Simulation summary

gallium mononitride, cadmium substituting for gallium next to germanium substituting for gallium, charge +1, spin 1/2, about C1 symmetry, nucleus: Ga with 4 N at 1.93 to 1.95 Å, 1.95 Å from the atom with the most spin, the lower in isotropic coupling's size of 2 such
functional: hybrid DFT (HSE06)
remark: the isotropic part lacks core polarization
gallium-69 contact hyperfine constant: -85.8 MHz
⁶⁹Ga anisotropic hyperfine parameter b (A∥ = a + 2b): 1.32 MHz

gallium monoarsenide, interstitial tungsten, charge +3, spin 3/2, about Td symmetry, nucleus: Ga with 4 As at 2.43 to 2.51 Å, 4.73 Å from the atom with the most spin, mean of 12 alike
functional: PBEsol on HSE06 geometries
remark: the isotropic part lacks core polarization
gallium-69 contact hyperfine constant: 4.77 MHz
⁶⁹Ga anisotropic hyperfine parameter b (A∥ = a + 2b): 0.49 MHz

monoclinic gallium sesquioxide, beryllium substituting for gallium next to an oxygen vacancy, charge 0, spin 1/2, on the Ga site with 4 O at a mean 1.84 Å and the O site with 3 Ga at a mean 1.91 Å, about Cs symmetry, nucleus: Ga with 5 O at 1.93 to 2.07 Å, with the most spin, mean of 2 alike
functional: r2SCAN on HSE06 geometries
remark: this charge is never the stable one; the isotropic part lacks core polarization; in a test radical the isotropic part was over 25% off the all-electron value
gallium-69 contact hyperfine constant: 1210 MHz
⁶⁹Ga anisotropic hyperfine parameter b (A∥ = a + 2b): 32.0 MHz

zinc-blende GaP (F-43m), Ga on P's site, charge 0, spin 1, about C3v symmetry, nucleus: Ga with 4 P at 2.36 to 2.37 Å, 5.96 Å from the atom with the most spin, mean of 6 alike
functional: hybrid DFT (HSE06)
remark: the ground state is unsure; the isotropic part lacks core polarization
gallium-69 contact hyperfine constant: 17.7 MHz
⁶⁹Ga anisotropic hyperfine parameter b (A∥ = a + 2b): 3.02 MHz